With ωB97M-V//r²SCAN+rVV10, we obtain for the reaction Hf(NMe2)4 → HfC8H24N4(H)* (in which the surface's O-H bond parts, with what it took from the surface in brackets; Hf(NMe2)4 = tetrakis(dimethylamido)hafnium) at a full inhibitor layer of iodoethane (bound by EtI → C2H5* + I*; 1.7 per nm²) on OH-terminated amorphous HfO₂ (6.7 OH nm⁻²) (in-plane cell area 1.19 nm²) (remark: not checked against measurements; from a constrained structure, not a true saddle; one patch of a glass that a learned potential made; other bonds change too) a transition-state energy (relative to the separated reactants) of -0.98 eV and a shift of the transition-state energy by the inhibitor (inhibited less uninhibited surface, each at its best site) of 1.66 eV. Calculations on a pair of neutral Mg and Sr atoms in vacuum (lowest electronic state found, unrestricted calculation) with scalar-relativistic r²SCAN yield a net number of unpaired spins (0.2 Å apart) of 0.00, a net number of unpaired spins (0.25 Å apart) of 0.00, a net number of unpaired spins (0.3 Å apart) of 0.00, a net number of unpaired spins (0.35 Å apart) of 0.00, a net number of unpaired spins (0.4 Å apart) of 0.00 and a net number of unpaired spins (0.45 Å apart) of 0.00. With HSE06+D3(BJ)//r²SCAN+rVV10, we obtain for Mg_6 cluster on monolayer WSe₂ (lowest-energy geometry found, no chemical reaction with the support) (remark: the same calculation in r2SCAN+rVV10 missed its lab check; rests on an intact structure that is metastable against reacting with the surface) a binding energy per atom against free atoms (positive if bound) of 0.89 eV and an energy to split into adsorbed clusters of 4 and 2 atoms of 1.12 eV. With ωB97M-V//ωB97X-D3(BJ), we obtain for the gas-phase dissociation PH(OH)⁻ → P(OH) + H⁻ (remark: not checked against measurements) a dissociation energy at 0 K of 3.12 eV. Calculations on germanium incorporated on the indium sublattice next to nitrogen incorporated on the oxygen sublattice in bixbyite indium sesquioxide (space group Ia-3) (charge +3, spin 1/2, on the In site with 6 O at a mean 2.19 Å, about C1 symmetry, nucleus: N with 1 O at 1.35 Å and 1 Ge at 1.87 Å, part of the defect and with the most spin) with r²SCAN on HSE06 geometries (remark: in a test radical the isotropic part was over 25% off the all-electron value) yield an isotropic ¹⁴N hyperfine coupling a of 51.7 MHz and an axial ¹⁴N hyperfine coupling b (A∥ = a + 2b) of 36.4 MHz. Calculations on SiGe cluster model Ge(GeH₃)₂(SiH₃)-H undergoing Ge-H oxidation by aqueous HO₂⁻ (one-step oxidation pathway at c_etchant = 1 M, model with 3 additional explicit H₂O) with LC-ωPBE-D3(BJ)/SMD//B3LYP-D4 (remark: this method missed its lab check) yield a Gibbs energy of the reactant complex relative to the separated reactants (25 °C) of 12.1 kJ/mol, a Gibbs energy of the transition state relative to the separated reactants (Ge-O forms, H-O forms, Ge-H breaks and O-O breaks, 25 °C) of 149.9 kJ/mol and a Gibbs energy of the product complex relative to the separated reactants (25 °C) of -330.4 kJ/mol. With r²SCAN+rVV10, we obtain for TiO₂ in its anatase form ((112) epitaxial film at a biaxial misfit strain of +3%, C2/c phase) (remark: not checked against measurements) a share of O in the valence band edge of 0.98 and a share of Ti in the conduction band edge of 0.98. With rev-vdW-DF2, we obtain for the reaction Ru(EtCp)(dmpd)* → Ru(cyclo[C(CHCH3)CHCHCHCH])(dmpd)* + H* on Ru(0001) precovered with 0.6 dmpd per nm² (1.59 nm² cell, dmpd: 2,4-dimethylpentadienyl) (remark: this method missed its lab check on clean surfaces' barriers) an activation barrier from the adsorbed reactant of 0.31 eV. Calculations on a silicon self-interstitial in low quartz (silicon(IV) oxide) (charge +1, spin 1/2, about C1 symmetry, nucleus: Si with 2 O at 1.61 to 1.85 Å and 1 Si at 2.30 Å, part of the defect and with the most spin) with PBEsol on HSE06 geometries (remark: the state is in doubt; the isotropic part lacks core polarization) yield an isotropic ²⁹Si hyperfine coupling a of -621 MHz and an axial ²⁹Si hyperfine coupling b (A∥ = a + 2b) of -69.7 MHz. With r²SCAN+rVV10, we obtain for the reaction O-H* + BCl3 → O-BCl2* + HCl (first ligand exchange) on amorphous InGaZnO4 with 6.9 OH per nm² (1.16 nm² cell) (remark: one patch of a glass that a learned potential made; other bonds change too; the saddle covers only part of the step; so low a frequency is only rough) a lower bound on the transition state's imaginary frequency of 134 cm-1. With r²SCAN-D4//ωB97X-D3(BJ), we obtain for the dipolar dissociation (DD) channel e⁻ + TeS₂ → S⁻ + [TeS]⁺ + e⁻ (gas phase) (remark: not checked against measurements) a thermochemical threshold energy at 0 K of 9.34 eV. With r²SCAN+rVV10//rev-vdW-DF2, we obtain for the reaction SiCl3N(C(CH3)(NCH3))(CH3)* → Me-amd* + SiCl3* on Si-terminated MnP-type RhSi(011) (axes b < a < c) (Me-amd: N,N'-dimethylacetamidinate) (remark: the same calculation in rev-vdW-DF2 missed its lab check; a lower path, on which other bonds change too, may exist; only an estimate, as no saddle converged) an energy of the transition state relative to the gas-phase reactant of 0.07 eV. With DLPNO-CCSD(T)/CBS//B3LYP-D4 plus ωB97M-V/SMD solvation, we obtain for the aqueous cleavage of the Si-Si bond of SiH2(OH)-SiH2OH (a cluster model of silicon) by water (3 further explicit waters, in pure water, associative path) (remark: this method missed its lab check) a Gibbs energy barrier at 25 °C (largest rise from the reactants or any minimum reached first) of 124.7 kJ/mol and a log10 of the Eyring rate per bond in s⁻¹ (25 °C, in pure water) of -9.1. With r²SCAN on r²SCAN+rVV10 geometries, we obtain for one HF molecule in amorphous H₁₂Si₁₀₈ (a-Si:H, 10 at.% H) (most stable location in one simulation box, center-to-nearest-atom distance in undisturbed glass: 2.31 Å, shortest H···H contact: 1.51 Å) (remark: not checked against measurements; a learned potential made the glass; for the intact gas, which may also react with the glass) a solution energy (from the free gas, negative if bound) of -0.23 eV. Calculations on a free-standing 0.88 nm thick (100) film of cobalt monosilicide (CoSi) (space group P2₁3) (16 atomic layers, both surfaces Co/Si-terminated and cut 0.87 Å above the next Co/Si plane, T = 300 K, transport along the higher-conductivity in-plane <100> direction) with PBEsol on rescaled r²SCAN geometries (remark: not checked against measurements; functionals differ widely on its moments) yield a ballistic conductance per width (Fermi level shifted by -0.2 eV) of 3.06 G₀/nm, a ballistic conductance per width (Fermi level shifted by -0.1 eV) of 3.58 G₀/nm, a ballistic conductance per width (Fermi level shifted by +0.1 eV) of 3.76 G₀/nm and a ballistic conductance per width (Fermi level shifted by +0.2 eV) of 2.64 G₀/nm. With harmonic transition-state theory on r²SCAN+rVV10//rev-vdW-DF2, we obtain for the formation of adsorbed atomic Al and adsorbed N(CH₃)₂ from Al(N(CH₃)₂)* on W(110) (remark: the same calculation in rev-vdW-DF2 missed its lab check on barriers) a log10 of the forward rate constant in s⁻¹ (200 °C) of 6.5, a log10 of the forward rate constant in s⁻¹ (300 °C) of 7.6, a log10 of the forward rate constant in s⁻¹ (400 °C) of 8.4 and a log10 of the backward rate constant in s⁻¹ (300 °C, per site at unit coverages) of 6.1. With transition-state theory on rev-vdW-DF2//r²SCAN+rVV10, we obtain for MoCl5 adsorbed on a full inhibitor layer of aniline (bound by aniline → C6H6N* + ½ H2; 4.5 per nm²), less one molecule per cell, on TiN(100) (clean surface) (in-plane cell area 1.78 nm²) (remark: not checked against measurements; the adsorbed precursor is ionized, so this holds only at about one per cell; with estimated vibrations) a Arrhenius activation energy of molecular desorption (400 °C) of 1.00 eV, a log10 of the rate constant of molecular desorption in s⁻¹ (250 °C) of 7.2, a log10 of the rate constant of molecular desorption in s⁻¹ (400 °C) of 9.4 and a log10 of the rate constant of molecular desorption in s⁻¹ (550 °C) of 10.7. With r²SCAN+rVV10, we obtain for P21/c HfO₂ with 75% of the cations replaced by Zr (stress-free, Zr₂₄Hf₈O₆₄ SQS supercell, one configuration) (remark: not checked against measurements) a mean optical permittivity of 4.82. Calculations on the reaction [C5H7O2]* + Hf(OiPr)4 → OiPr* + [C5H7O2]Hf(OiPr)3 (Hf(OiPr)4 = tetraisopropoxohafnium) at a full inhibitor layer of acetylacetone (enol) (bound by Hacac + NH2* → C5H7O2* + NH3; 3.4 per nm²), less one molecule per cell, on amorphous Si3N4 with 4.3 NH2 and 4.3 NH per nm² (1.16 nm² cell, gas at 10 Pa) with transition-state theory on optB88-vdW//r²SCAN+rVV10 (remark: not checked against measurements; crowded by its periodic images; its edge-sharing tetrahedra may be unusually reactive; one patch of a glass that a learned potential made; the slab has a lower form; with estimated vibrations) yield a log10 of the rate constant of the reaction from the adsorbed state in s⁻¹ (250 °C) of -14.8. Calculations on gaseous Rh(CO)3(NO) (name: tricarbonyl(nitrosyl)rhodium) with binary-encounter-Bethe (BEB) theory on Hartree-Fock orbitals with an ωB97M-V threshold (remark: not checked against measurements; its ionization threshold is unsure; Hartree-Fock's electronic state may differ from DFT's) yield a peak total electron-impact ionization cross section of 15.2 Å² and an electron energy at the peak of the ionization cross section of 94 eV. Calculations on the gas-phase reaction WBr4 + NH3 → WBr3(NH2) + HBr with ωB97M(2)//PBE0-D3(BJ) (remark: not checked against measurements) yield a reaction enthalpy at 298 K of 51.4 kJ/mol. With HISS, we obtain for N vacancy close to the Si(001)/Si₂N₂O interface (0.4 Å into the Si from interface 2, Si coordination 3) (remark: one site in one model; the carrier is trapped on other atoms nearby; the same calculation in HSE06 missed its lab check) an effective correlation energy U (charge +2) of 0.53 eV and an effective correlation energy U (charge +1) of 1.81 eV. Calculations on SiCl2OC(CH3)(CHC(CH3)(O)) adsorbed on Ni/Si-terminated NiSi(010) (axes b < a < c) with RPBE//rev-vdW-DF2 (remark: the same calculation in rev-vdW-DF2 missed its lab check) yield a formation energy (against CH4(g), H2O(g), SiH4(g), HCl(g) and H2(g)) of 3.36 eV. With r²SCAN, we obtain for nitrogen at an interstitial site in zinc-blende Ge₀.₅Si₀.₅ a distance from the N atom to its nearest neighbour, Si (charge +1) of 1.74 Å, a distance from the N atom to its nearest neighbour, Si (charge 0) of 1.72 Å and a distance from the N atom to its nearest neighbour, Si (charge -1) of 1.70 Å. With r²SCAN-D4//ωB97X-D3(BJ), we obtain for the gas-phase dissociation MoMeCl5 → MoMeCl4 + Cl (remark: not checked against measurements) a bond dissociation energy at 0 K of 1.56 eV. Calculations on B interstitial at the Σ5 (310)[001] symmetric tilt grain boundary in CsCl-type RuAl (Γ = 1/0.84 atoms/nm²) with r²SCAN (remark: not checked against measurements) yield a Rice-Wang change in the work of separation per solute atom (negative if embrittling) (solute at its most stable site on either fracture surface) of 0.12 eV, a change in the work of separation per area (solute at its most stable site on either fracture surface) of 0.02 J/m² and a free-surface segregation energy from an interstitial site in bulk RuAl (negative if bound) (solute at its most stable site on either fracture surface) of -1.24 eV. Calculations on HfClBr₃ → HfBr₃ + Cl (gas phase) with PBE0-D3(BJ)//ωB97X-D3(BJ) (remark: not checked against measurements) yield a bond dissociation energy at 0 K of 5.18 eV. Calculations on Pt5AlP (space group P4/mmm) (r2SCAN structure) with HSE yield a product ρλ of resistivity and mean free path (constant mean free path, along a) of 57.0 ×10⁻¹⁶ Ω m², a product ρλ of resistivity and mean free path (constant mean free path, along c) of 33.9 ×10⁻¹⁶ Ω m² and a product ρλ of resistivity and mean free path (constant mean free path, from the conductivity's mean over directions) of 46.4 ×10⁻¹⁶ Ω m². Calculations on the gas-phase reaction BH2N(C(CH3)(NCH(CH3)2))(CH(CH3)2) → CH3CH(CH3)NC(CH3)NC(CH3)CH3 + BH3 with r²SCAN+rVV10//PBE0-D3(BJ) (remark: not checked against measurements) yield a reaction enthalpy at 298 K of 244.0 kJ/mol. With ωB97X-D3(BJ), we obtain for gaseous SnCl3(OPh)⁺ (doublet, cation of: trichloro(phenoxo)tin) a Hirshfeld spin population on the phenoxo ligand of 0.99. Calculations on Ta-for-Hf substitution at the (010)-plane 180° ferroelectric domain wall in o-phase (Pca2_1) HfO₂ (defect of charge +1 at (0, 0, 0) in paraelectric parent coordinates, one per 53 Å² of Pbca-like wall, tetragonal pattern inverted, polar layers unshifted, oxygen traversing the cation plane as the wall advances) with r²SCAN+rVV10 (remark: not checked against measurements) yield a barrier for the same area of wall without the defect of 0.826 eV. With PBEsol on rescaled r²SCAN geometries, we obtain for Ru₂Al₃ (space group I4/mmm) an energy of formation of -0.7 eV per atom.